crystal	case	method	remark	shortest N(adsorbate)–W(surface) bond length [Å]	N-W bond length to surface (max) [Å]	height h above the top non-H atom of the adsorbate-free slab [Å]
W(110) (clean surface)	N atom (bonded to 4 W of the surface) of reacted NO (split into N (on W) and O (on W)), adsorbate coverage of 0.88 per nm²	r²SCAN+rVV10	other products may be lower	1.95	2.63	1.1